P substituting for O in α-SnO (P4/nmm) (1 in 16) was studied in r2SCAN+D3(BJ), where its substitutional energy equals 5.16 eV.
The neutral V_{O} defect (next to 2 Cu) in Ba2CuO3 (#71) (30-atom cell) was studied in DFT (PBEsol), where its electronic density of states near the Fermi level (within about 0.4 eV) equals 0.139 states/eV per atom.
The (100) facet of HInO2 (#31) (9.9 Å film) was studied in HSE06@PBE, where its electron affinity (EA) equals 4.48 eV.
The Ga_{Si} defect (next to 3 Si and 1 Sn) in SiSn (#160) (25% Ga) was studied in PW91, where its electronic density of states near the Fermi level (within about 0.4 eV) equals 0.243 states/eV per atom.
Within r2SCAN meta-GGA, the C_{N} defect (next to 3 Sc and 3 Y) in YScN2 (#12) (8.33% C) is found to have a unit-cell parameter a of 17.39 Å, a unit-cell edge length b of 3.346 Å, a length of lattice vector c of 5.800 Å, a ⟨d⟩ from the doped site to its 6 NNs of 2.389 Å and an atomic volume change ΔΩ/Ω0 of 1.034 %.
Within DFT-LDA, MoFeGa (#107) (remark: doubtful: it includes the strain energy of another functional's geometry) is found to have a ΔEf of -0.17 eV per atom.
Within DFT (PBEsol), a neutral N vacancy (next to 2 Mo and 4 W) in WMoN (I-4m2) (30-atom cell) is found to have an electronic density of states near the Fermi level (within about 0.4 eV) of 0.570 states/eV per atom.
rock-salt LiCl (Fm-3m) was studied in r2SCAN meta-GGA, where its total (electronic + ionic) dielectric constant equals 12.6. Measurements on it find a static permittivity of 11.05 (NaCl type).
The neutral S_{Hf} defect (site 1 of 4) in Hf4TiS2Se8 (#156) (45-atom cell, from the pure elements) was studied in PBE+D3(BJ), where its formation energy equals 5.21 eV.
Within PET-MAD-S 1.6 (machine-learned potential), the (11-20) surface of MgCdS2 (R-3m) (11.4 Å film) is found to have a surface energy per unit area of 0.89 J m-2.
The (11-20) facet of Ga3PAsSb (#156) (6.1 Å film) was studied in DFT (PBEsol), where its IP equals 5.00 eV.
Within DFT-LDA, SiGeO4 (#186) (remark: doubtful: it includes the strain energy of another functional's geometry) is found to have a ΔE_mix vs. P63/mmc SiO2 and P63/mmc GeO2 of 3.804 meV per atom.
The (100) facet of LaNi2B2C (lanthanum nickel borocarbide) (#139) (7.5 Å film) was studied in WC (remark: doubtful: it includes the strain energy of another functional's geometry), where its surface energy per unit area equals 2.06 J m-2.
Within DFT (PBE), the (10-10) facet of hexagonal zinc sulfide (9.8 Å film) is found to have an IP of 5.95 eV. Experiment gives ZnS (phase not stated) an ionisation energy of 7.5 eV.
Within DFT (PBEsol), a (0001) film of TaGe2 (about 9 Å thick, with As for the outermost Ge) is found to have an electronic density of states near the Fermi level (within about 0.2 eV) of 0.421 states/eV per atom.
Within DFT (PBE), the (001) surface of Co (Fm-3m) (8.7 Å film) is found to have a WF of 4.65 eV. Experiment gives Co (fcc, Fm-3m) a work function of 5 eV.
Within DFT-LDA, the (110) facet of Fe3Al (triiron aluminide) (#225) (6.0 Å film) is found to have a WF of 4.81 eV.
The (001) surface of BaSn (Cmcm) (18.9 Å film) was studied in MACE-MPA-0 (machine-learned potential), where its surface energy per unit area equals 0.47 J m-2.
Within PET-OMAD-S (machine-learned potential), the neutral Mg_{Zn} defect (site 1 of 2) in MgCdZn2S4 (#6) (32-atom cell, from the pure elements) is found to have a formation energy of -1.17 eV.
Sr8Pt3Au5As8 (#38) was studied in r2SCAN meta-GGA (remark: doubtful: it includes the strain energy of another functional's geometry), where its ΔE_mix vs. P63/mmc SrPtAs and P63/mmc SrAuAs equals -5.143 meV per atom.
Within DFT-LDA, the Sb_{Mo} defect in Mo2CrN3 (#187) (12.5% Sb) is found to have an electronic density of states near the Fermi level (within about 0.4 eV) of 0.630 states/eV per atom.
The (11-20) facet of ScZnAlO4 (#160) (4.8 Å film) was studied in DFT (PBE) (remark: doubtful: it includes the strain energy of another functional's geometry), where its surface energy per unit area equals 1.40 J m-2.
The (11-20) facet of ZnSnAsSb (#160) (6.4 Å film) was studied in PET-MAD-S 1.6 (machine-learned potential), where its surface energy per unit area equals 0.59 J m-2.
Within SevenNet-0 (machine-learned potential), Al3InO6 (Pc) is found to have a ΔEf of -2.57 eV per atom.